{"compound": "Zn4NiMnGa2", "space_group": "P4/mmm", "method": "HISS", "remark": "not the ground state", "magnetic moment per atom [Bohr magnetons per atom]": 0.58}
{"compound": "Fe4CoNi15", "space_group": "P4/mmm", "system": "under 6 GPa pressure", "method": "DFT-r2SCAN", "volume [Å³/atom]": 10.5}
{"compound": "BeCd3S4", "space_group": "I-42m", "system": "ε_[110] = +1%, uniaxial", "method": "DFT-HSE06", "lattice constant a [Å]": 5.663, "unit-cell edge length c [Å]": 11.06, "calculated density [g/cc]": 4.442, "mean nearest-neighbour (NN) spacing [Å]": 2.289, "minimum distance from S to its nearest neighbors [Å]": 2.132, "longest S bond length in the first coordination shell [Å]": 2.138}
{"compound": "C5H13Cl3N2Cd", "space_group": "P21", "system": "fixed C5H13Cl3N2Zn cell", "method": "LAK", "electron band mass [m0]": 1.24}
{"compound": "VRhPtPd", "space_group": "P4mm", "method": "r²SCAN+rVV10", "remark": "doubtful: it includes the strain energy of another functional's geometry", "formation energy per atom [eV/atom]": -0.37}
{"compound": "manganese(II) hexafluorotitanate", "space_group": "Fm-3m", "system": "(111) in-plane biaxial strain of -0.5%", "method": "PET-OMat-S (machine-learned potential)", "strain energy [meV/atom]": -0.001, "⟨σ∥⟩ (tension positive) [GPa]": -0.268}
{"compound": "Pb2CN2Cl2", "space_group": "C2/m", "method": "HLE17", "remark": "doubtful", "electron band mass [m0]": 0.90}
{"compound": "Cs3ScF6", "space_group": "Fm-3m", "method": "HSE06+BSE", "binding energy of the lowest Q = 0 exciton [eV]": 2.320, "energy of the lowest optically active exciton [eV]": 6.214, "strong-absorption onset (α = 10 μm⁻¹) [eV]": 6.665, "reflectance (589 nm) [%]": 4.746, "index of refraction at 589 nm": 1.557}